Simulation summary

Q: What does HSE06 give for Na5LuMo4O16 (I41/a)?
A: The calculated band gap Eg is 5.3 eV.